PBEsol on HSE06 geometries predicts that Mg on the Si site adjacent to N on the O site in quartz (silica) in P3_221, No. 154 (charge +2, spin 1/2, about C1 symmetry, nucleus: Si with 4 O at 1.59 to 1.70 Å, 2.71 Å from the atom with the most spin) has a Voronoi atomic spin population ρ of 0.006 electrons.